Computed values

Formula  Case  Functional  Remark  Result
Sc-O bond breaking by H2O in the water-solvated Sc(OH)F(H2O)-OSc(OH)2(H2O) cluster model of Sc2O3  3 further explicit waters, in pure water, hydrolysis  ωB97M-V/SMD//B3LYP-D4  this method missed its lab check; includes the metal's uptake of water; the metal may hold too few waters; forms with a further bridge, which can be much lower, were left out  electronic energy of the pre-reaction complex with respect to the separated reactants -145.1 kJ mol⁻¹; transition-state electronic energy for Sc–O bond cleavage relative to separated reactants -104.0 kJ mol⁻¹
CH3CHOH adsorbed on the MeCp-precovered Ru(0001) surface (1.9 MeCp/nm²)  1.59 nm² cell  optB88-vdW//rev-vdW-DF2  the same calculation in rev-vdW-DF2 missed its lab check on clean surfaces; the clean surface's cell may differ in width  change in E_ads with respect to the pristine surface (positive = less strongly bound) 0.12 eV
clean Ag(111)  ordered monolayer of the thiol C11H25NS (R-SH → RS* + ½ H2, R = 11-aminoundecyl), 4.63 molecules per nm², 1 per cell  BEEF-vdW on rev-vdW-DF2 geometries  not checked against measurements; without the metal adatoms that real thiolates bind  energy of reaction per attached molecule starting from the unfunctionalised substrate and the gas (negative if downhill) -1.09 eV
PtF6 + N2H4 → Pt(NH2NH)F5 + HF (gas-phase protonolysis)  -  ωB97X-D3(BJ)  a species has a lower, rearranged form  distance between the newly bonded Pt and N atoms in the first product 2.01 Å; Mayer bond order of the first product's new platinum–nitrogen bond 0.68; net atomic charge of Pt in the first product by Hirshfeld partitioning 0.88 e